Simulation summary

## amorphous multicomponent oxide with In, Ga and Zn cations in a mole ratio of 1:1:4, Zn atom (neighbours O at 1.88, 1.92, 1.97 and 2.10 Å; nearest metal Zn at 2.70 Å; 6.42 Å from the defect) at an O vacancy holding one H (charge 0; as H on metal; the missing O was bonded to 1 In and 2 Zn; nearest metals Zn at 1.6 Å, In at 2.1 Å, In at 2.5 Å, Ga at 3.0 Å and Zn at 3.0 Å)
LAK on r2SCAN geometries results
remark: not checked against measurements; a learned potential made the glass; the isotropic part lacks core polarization; this form is never the stable one in HSE06
contact hyperfine coupling to the Zn-67 nucleus: 5.6 MHz
⁶⁷Zn hyperfine tensor eigenvalue closest to zero: 4.8 MHz
zinc-67 principal hyperfine parameter A of intermediate magnitude: 5.1 MHz
principal value of A(⁶⁷Zn) with the largest magnitude: 6.9 MHz

## bare, unpassivated (110) InAs, surface As atom (bonded to 3 In, and to In of the adsorbate; 0.3 Å below the adsorbate-free surface's top heavy atom) beside the adsorbed product of the step InMe3 → InMe2* + Me*, adsorbed at an areal density of 0.64/nm²
HSE06 ΔSCF on r2SCAN+rVV10 geometries results
remark: its lab check passed, but had no case like this; the product may have lower forms
As 3d5/2 CLS relative to the substrate component: 0.14 eV

## SiO₂(101) surface in the α-cristobalite phase with a silanol number of 4.9 OH/nm² (single silanols), etch step (*O)SiF2(CH3) + HF(g) + NH3(g) → *OH + NH3(g) + SiF3(CH3)(g) (HF breaking the last Si-O back bond, with NH3 as the proton's relay), lateral cell size: 1.63 nm²
HSE06-D3(BJ)//r2SCAN+rVV10 with a ωB97M-V cluster correction results
remark: r2SCAN+rVV10 missed its lab check on barriers; a barrierless path may exist; a higher saddle may lie on the way; the saddle covers only a later part of the step
relative TS energy (separated reactants = 0): -0.85 eV

## Se-doped 3C-SiC (F-43m, 7.6×10²⁰ cm⁻³, 1.56% of C sites substituted), periodically repeated neutral dopants, lattice constants fixed at the undoped r2SCAN values, no SOC
HSE06 on r2SCAN geometries results
remark: this method missed its lab check
electron optical mass: 0.352 mₑ
unscreened plasma energy ħω_p: 2.43 eV

## tetragonal TiAl (P4/mmm, tetragonal), freestanding 0.56-nm-diameter nanowire oriented along the [100] direction, 4-atom-cell indexing, 6-atom axial period of stoichiometry Al₃Ti₃
r2SCAN results
remark: not checked against measurements; magnetic here, unlike the bulk, perhaps spuriously
formation energy per atom relative to the parent bulk crystal at 0 K: 1.639 eV atom⁻¹
energy relative to bulk, normalised to the nominal surface area (T = 0 K): 2.27 J/m2

## the reaction Al(Cp)* → Al* + (Cp)* on Al/Cu-terminated θ-CuAl2(101)
harmonic transition-state theory on RPBE//rev-vdW-DF2 results
log10(k1/s⁻¹), forward step, T = 200 °C: 5.0
log10(k1/s⁻¹), forward step, T = 300 °C: 6.2
log10(k1/s⁻¹), forward step, T = 400 °C: 7.1
log10 of the reverse reaction rate per site in s⁻¹ at unit coverages and 300 °C: 11.2
log10 of the reaction probability per gas-surface collision at 300 °C: -0.5

## interstitial oxygen close to the interface between Al₂O₃ and Al₀.₂₅Ga₀.₇₅N(0001), 5.9 Å into the Al0.25Ga0.75N from interface 1, the Ga face, (0001), of Al0.25Ga0.75N against Al2O3, bonded to 1 Al + 3 Ga at charge +2, bonded to 1 Al + 2 Ga at charge -2
TASK results
remark: one site in one model; its depth differs with its charge; the same calculation in HSE06 missed its lab check
Et − Ev (0/-2), Al₀.₂₅Ga₀.₇₅N: 2.48 eV

## CH₃CH₂I(ads) → CH₂CH₂I(ads) + H(ads) on Mo(110) at a CO precoverage of 10.7 nm⁻², periodic surface cell of 1.12 square nanometres
optB88-vdW//rev-vdW-DF2 results
remark: the same calculation in rev-vdW-DF2 missed its lab check on clean surfaces' barriers; the barrier may be too high, as the path starts above the reactants' lowest state; the clean surface's value is doubtful; further bonds break past the saddle
transition-state energy relative to that on the clean surface, both referenced to the gas phase: 2.20 eV

## shorted capacitor of polar (Pca21) ZrO2 (001) on Ti-ended TiN(111) and under Mo(110), 8 cation planes thick, rock-salt TiN and bcc Mo strained to fit the film, abrupt single-domain model, polarization counted from cubic fluorite, at the top electrode
spin-polarized r2SCAN+rVV10 on geometries relaxed without spin results
remark: the same calculation in r2SCAN+rVV10 missed its lab check; a band edge is near the Fermi level in r2SCAN+rVV10, so carriers may spill into the film; electrons in the film probably pin an interface's barrier; includes any change in the interface's bonding
electron barrier change ΔΦn upon polarization switching (away from the electrode minus toward it): -0.18 eV

## perovskite cell of 8 BaTiO₃ units with co-substitution of 2 Ba by Y and 2 Ti by Al, one fully relaxed SQS supercell, Cm symmetry, apc ≤ bpc ≤ cpc
LDA results
remark: not checked against measurements; the cell is polar, so this may be a frozen ferroelectric's response; includes local shifts around the defects
ionic dipole moment per unit volume from formal charges: 23.1 μC/cm²

## gaseous Ge(OMe)3, name: trimethoxogermanium
binary-encounter-Bethe (BEB) theory on G0W0 levels//ωB97X-D3(BJ) results
remark: not checked against measurements
ionization rate constant Kiz for Maxwellian electrons at Te = 2 eV: 3.8e-16 m³/s
ionization rate constant Kiz for Maxwellian electrons at Te = 3 eV: 3.1e-15 m³/s
ionization rate constant Kiz for Maxwellian electrons at Te = 5 eV: 2.1e-14 m³/s
ionization rate constant Kiz for Maxwellian electrons at Te = 10 eV: 1.1e-13 m³/s

## HfZrO₄ (Pc, monoclinic), N_O-Ti_Hf pair, polar orthorhombic phase, Hf and Zr in alternate (001) planes, charge 0, spin 1/2, on the O site with 2 Hf and 1 Zr at a mean 2.11 Å, about C1 symmetry, nucleus: O with 1 Hf at 2.05 Å, 1 Ti at 2.07 Å and 1 Zr at 2.16 Å, 2.62 Å from the atom with the most spin
r2SCAN on HSE06 geometries results
remark: this charge is never the stable one; the sign means little, as η is near 1
¹⁷O quadrupolar coupling constant CQ: 1.46 MHz